Calculated properties

1. HfO2 (Pca21), C on O's site next to Si on Hf's site, charge -1, spin 1/2, on the O site with 4 Hf at a mean 2.18 Å, about C1 symmetry, nucleus: O with 1 Si at 1.69 Å and 2 Hf at 2.07 to 2.24 Å, 2.64 Å from the atom with the most spin: HSE06 (remark: this charge is never the stable one; the electron may be partly the host's own) oxygen-17 hyperfine interaction tensor eigenvalue closest to zero -7.63 MHz, ¹⁷O HFC principal value A_ii (second largest in magnitude) -7.80 MHz, ¹⁷O HFC principal value A_ii (greatest in magnitude) -22.3 MHz, core spin-polarisation contribution to A_iso(¹⁷O) 3.65 MHz